BeZnGe2As4 (space group I-4, #82) was studied in SevenNet-l3i5+D3(BJ) (machine-learned potential), where its heat of formation equals -0.1 eV per atom.

Pt8NiAg (space group P2/m) was studied in HSE (remark: doubtful), where its heat of formation equals -0.1 eV per atom.

Within PBEsol+D4+SOC, GaB2NP2 (space group P3m1, #156) is found to have a heat of formation of -0.5 eV per atom.

Ti4GaIn (space group P-6m2) was studied in r²SCAN, where its heat of formation equals -0.3 eV per atom.

CaAgGaAl2 (space group I4mm, #107) was studied in WC, where its heat of formation equals -0.4 eV per atom.

Fe2O5 (space group C2/m, #12) was studied in LDA (remark: not the ground state; doubtful: it includes the strain energy of another functional's geometry), where its heat of formation equals -1.2 eV per atom.

Within HSE, RuWN (space group Imma, #74) is found to have a heat of formation of 0.1 eV per atom.

SnSSe (space group P2_1/m, #11) was studied in RPA@r2SCAN, where its heat of formation equals -0.5 eV per atom.

Within GGA-PBEsol, TaAuPtNi (space group I-4m2, #119) is found to have a heat of formation of -0.3 eV per atom.

BiSeCl (space group P3m1, #156) was studied in rVV10, where its heat of formation equals -0.8 eV per atom.

Pd2AuIn2 (space group P3m1) was studied in LDA, where its heat of formation equals -0.4 eV per atom.

LaLuScAu3 (space group I4/mmm, #139) was studied in vdW-DF-C09 (remark: doubtful: it includes the strain energy of another functional's geometry), where its heat of formation equals -0.8 eV per atom.

Ca2MgNP (space group P4/mmm, #123) was studied in MS1, where its heat of formation equals -1.0 eV per atom.

MnC2N2SeS (space group Cm, #8) was studied in vdW-DF2 (remark: not the ground state), where its heat of formation equals -0.1 eV per atom.

BaCaZn2Al2 (space group P-3m1, #164) was studied in AM05, where its heat of formation equals -0.2 eV per atom.

Within LDA, Ag4HfTe3S (space group Cm, #8) (remark: doubtful: it includes the strain energy of another functional's geometry) is found to have a heat of formation of -0.3 eV per atom.

Na3LiSn2O6 (space group P1, #1) was studied in LDA, where its heat of formation equals -1.9 eV per atom.

Within LDA, CsMg4Bi3 (space group P4/mmm, #123) is found to have a heat of formation of -0.4 eV per atom.

Fe4Al3Ge (space group Im-3m, #229) was studied in RPA@PBEsol (remark: doubtful: it includes the strain energy of another functional's geometry), where its heat of formation equals -0.2 eV per atom.

Within SCAN, WNi2Pt2 (space group C2/m, #12) (remark: doubtful: it includes the strain energy of another functional's geometry) is found to have a heat of formation of -0.3 eV per atom.

Nb2CuAg3 (space group P-6m2, #187) was studied in BLYP (remark: doubtful: it includes the strain energy of another functional's geometry), where its heat of formation equals 0.3 eV per atom.

ordered HgS0.8Te0.2 (space group R3m, #160) was studied in PET-MAD-S 1.6 (machine-learned potential), where its heat of formation equals -0.2 eV per atom.

MgCd3SeS3 (space group Amm2) was studied in r²SCAN, where its heat of formation equals -1.0 eV per atom.

Within r²SCAN, Lu2NiZn (space group Fm-3m) is found to have a heat of formation of -0.4 eV per atom.